With HSE12s, we obtain for a gadolinium substitutional on lanthanum in La2Cu2O5 (space group #55) (1 out of 8) (remark: doubtful) a net spin magnetisation per cell of 1 μB.

With SevenNet-l3i5 (machine-learned potential), we obtain for a tin substitutional on magnesium in hexagonal magnesium diboride (1 out of 24) a substitutional energy of 1.49 eV.

With rVV10, we obtain for ScBi2SbSe6 (space group #8) a GH of 20.52 GPa, an isotropic Young's modulus in the Voigt–Reuss–Hill (VRH) scheme of 51.77 GPa and a ν (Hill average) of 0.262.

With r2SCAN+SOC, we obtain for La3Al3Si (space group #44) (remark: doubtful: it includes the strain energy of another functional's geometry) a ΔEf of -0.57 eV/atom.

With r²SCAN, we obtain for a carbon substitutional on oxygen in Y4In2O (space group #11) (1 out of 4) a lattice parameter along the a axis of 6.357 Å, a lattice parameter b of 6.881 Å, a lattice constant c of 9.122 Å, an average nearest-neighbor distance at the 4-coordinate dopant site of 2.235 Å and a lattice volume change on a per-atom basis of 0.770 %.

With r2SCAN+rVV10, we obtain for a molybdenum substitutional on silicon in CdI2-type silicon disulfide (space group #164) (1 out of 9) a lattice parameter along the a axis of 3.318 Å, a lattice constant c of 5.840 Å, an average nearest-neighbor distance at the 6-coordinate dopant site of 2.417 Å and a lattice volume change on a per-atom basis of 1.404 %.

With HSE12, we obtain for a neutral lanthanum vacancy defect (5-fold site) in La2Sb (space group #129) (calculated in a cell of 24 atoms) an electronic density of states near the Fermi level (within about 0.4 eV) of 0.705 states/eV per atom.

With r²SCAN, we obtain for CdHg2ZnTe4 (space group #111) a lattice parameter along the a axis of 6.457 Å and a lattice constant c of 6.438 Å.

With vdW-DF-cx, we obtain for a neutral Ru vacancy in TaRuCo2 (space group I4/mmm) (32-atom cell) an electronic density of states near the Fermi level (within about 0.4 eV) of 1.188 states/eV per atom.

Calculations on the (100) surface of LaRhNiAl2 (space group #129) (8.5 Å thick) with HSEsol yield an electronic density of states near the Fermi level (within about 0.2 eV) of 0.572 states/eV per atom.

With HSE03, we obtain for a magnesium substitutional on nickel (site 1 of 2) in SrNi4O8 (space group #166) (x_Mg = 6.25%) a net spin magnetisation per cell of 6 μB and a largest local spin magnetic moment μ_spin of 1.669 μB.

With HISS, we obtain for the (10-10) surface of Y2ZrZn3 (space group #164) (12.6 Å thick) (remark: doubtful: it includes the strain energy of another functional's geometry) a γ_surf of 1.40 J/m².